DFT results

When LiInS2 (P3m1) is calculated with HSE06 hybrid DFT, the effective mass of electrons is 0.56 mₑ.

We ran GGA-PBEsol on LiAgIn2Te4 (I-4) and found that its effective mass of electrons is 0.10 mₑ.

When TeP2O6F2 (P-3) is calculated with rVV10, the effective mass of electrons is 1.11 mₑ.

We ran HSE03 on HgTlAs3O6 (R3) and found that its effective mass of electrons is 0.88 mₑ.

When Li4Ag4Se3S (Cm) is calculated with GGA-PBEsol, the effective mass of electrons is 0.18 mₑ.

When LiAlSnPbO6 (R3) is calculated with r2SCAN meta-GGA, the effective mass of electrons is 0.32 mₑ.

We ran r2SCAN meta-GGA on La2Hf2O7 (C2/m) and found that its effective mass of electrons is 0.53 mₑ.

We ran MVS on Rb3TaTe2Po2 (Fmm2) and found that its effective mass of electrons is 0.96 mₑ.

When FrYTe2 (P63/mmc) is calculated with r²SCAN+SOC, the effective mass of electrons is 0.49 mₑ.

We ran GGA-PBEsol on LaAl2LuO6 (P3m1) and found that its effective mass of electrons is 0.37 mₑ.

When Mg4TaNbN6 (C2) is calculated with DFT-LDA, the effective mass of electrons is 0.59 mₑ.

When NaInS2 (P3m1) is calculated with MGGAC, the effective mass of electrons is 0.26 mₑ.